Simulation summary

According to DFT-r2SCAN, Mg on Ga's site next to interstitial H in wurtzite GaN (P63mc) (charge 0, atom: N with 1 H at 1.03 Å, 3 Ga at 2.02 to 2.03 Å and 1 Mg at 2.16 Å, 1.0 Å from the defect) has a Bader charge of N (ground state) of -1.64 e and a change in the Bader charge of N (from the perfect crystal) of -0.03 e.
At the DFT-r2SCAN level, a Si-site vacancy complexed with a H interstitial defect (V_Si–H_i) in beta-Si3N4 (charge -3, atom: N with 1 H at 1.03 Å and 2 Si at 1.68 Å, 1.0 Å from the defect) shows a Bader charge of N (ground state) of -2.08 e and a change in the Bader charge of N (from the perfect crystal) of 0.23 e.